DFT results

Experiment gives ScPO4 (I41/amd) a = 6.578, c = 5.79 Å (tetragonal). With rVV10, we obtain for zircon-type ScPO4 (space group I41/amd) a unit-cell parameter a of 6.638 Å and a lattice constant c of 5.862 Å.

Experiment gives Mo2N (phase not stated) a bulk modulus of 301 GPa. With SCAN, we obtain for Mo2N (space group I41/amd, #141) a K_0 of 328 GPa.